First-principles data

formula  space group  case  functional  Voronoi spin population of the atom [electrons]
diamond cubic Si  Fd-3m  B on Si's site next to interstitial Fe, charge 0, spin 3/2, about C3v symmetry, nucleus: Si with 4 Si at 2.35 to 2.36 Å, 4.54 Å from the atom with the most spin, mean of 3 alike  PBEsol on HSE06 geometries  0.006